Simulation summary

LiHgB<sub>3</sub>O<sub>6</sub> in P2<sub>1</sub>; HSE06 hybrid DFT; calculated minimum direct energy gap 5.31 eV; calculated energy gap including spin-orbit interaction 5.26 eV; crystal density 4.15 g/cc; formation energy with respect to competing phases 53 meV atom⁻¹
NaSn(SO<sub>4</sub>)F in P-1; HSE06 hybrid DFT; calculated minimum direct energy gap 4.80 eV
SrNb<sub>2</sub>O<sub>4</sub> in Pbcm; HSE06 hybrid DFT; calculated minimum direct energy gap 2.22 eV
CuZnGeSi<sub>2</sub>As<sub>5</sub> in P1; HSE06 hybrid DFT; calculated minimum direct energy gap 1.17 eV; formation energy with respect to competing phases 10 meV atom⁻¹